{"compound": "α-cristobalite SiO₂(101) surface carrying 4.9 OCH₃ per nm²", "system": "one impact of a neutral 25 eV Ar atom, normal incidence, aimed 0.1 Å from the highest Si atom, on a line passing 1.24 Å from H 1.9 Å above the top and 1.33 Å from C 0.8 Å above the top, slab at 0 K", "method": "r²SCAN molecular dynamics", "remark": "not checked against measurements; one trajectory, not a mean", "polar emission angle of reflected argon, measured from the target normal [deg]": 10, "deflection angle of the reflected Ar from its incoming direction [deg]": 170}